## BaSr3Bi2O (space group Immm)
HSE06 results
mean distance from Sr to its nearest neighbour: 2.860 Å